{"formula": "monoclinic CdZnSe2", "sg": "Cm", "xc": "r2SCAN+rVV10", "energy above hull [meV/atom]": 10, "cohesive energy [eV/atom]": 2.87, "density [g/cm³]": 5.53}
{"formula": "FeSi-type CrSi", "case": "isolated Ga impurity", "xc": "DFT (r2SCAN)", "remark": "it replaces Si; with a chemical potential of -0.33 eV for the replaced atom", "heat of solution from its element [eV]": 0.35}